CuSe [P4/nmm]
functional: r2SCAN+rVV10, for the best-conducting or the mean polarisation
lowest plasmon energy for the electric field along the most conductive direction or averaged over directions: 2.25 eV

Sr2TlN (strontium thallium nitride) [#63]
functional: r2SCAN, for the best-conducting or the mean polarisation
lowest plasmon energy for the electric field along the most conductive direction or averaged over directions: 9.35 eV

ScCoSi (scandium cobalt silicide) [#62]
functional: r2SCAN, for the best-conducting or the mean polarisation
lowest plasmon energy for the electric field along the most conductive direction or averaged over directions: 17.81 eV

BaHg2In6 intermetallic [#123]
functional: r2SCAN+rVV10, for the best-conducting or the mean polarisation
lowest plasmon energy for the electric field along the most conductive direction or averaged over directions: 10.17 eV

KInC4 (potassium indium carbide) [#191]
functional: r2SCAN+rVV10, for the best-conducting or the mean polarisation
lowest plasmon energy for the electric field along the most conductive direction or averaged over directions: 1.86 eV

BaCu2P2 (barium copper phosphide) [#139], wavelength: 800, thickness: 10
functional: PBEsol, for the best-conducting or the mean polarisation
lowest plasmon energy for the electric field along the most conductive direction or averaged over directions: 1.65 eV

Sr4NiPt [R-3m], wavelength: 633, thickness: 10
functional: PBEsol, for the best-conducting or the mean polarisation
lowest plasmon energy for the electric field along the most conductive direction or averaged over directions: 6.91 eV

Y2PtAg intermetallic [#26]
functional: r2SCAN, for the best-conducting or the mean polarisation
lowest plasmon energy for the electric field along the most conductive direction or averaged over directions: 12.03 eV